BEEF-vdW on rev-vdW-DF2 geometries predicts that an ordered monolayer of the sulfonic acid C18H38O3S (R-SO3H → RSO3* + ½ H2, R = octadecyl) on clean Co(0001) (1-molecule cell, 3.17 molecules/nm²) (remark: not checked against measurements; uncertain by about 0.2 μB) has a change in the ferromagnetic slab's spin moment on coating of 0.1 μB per molecule.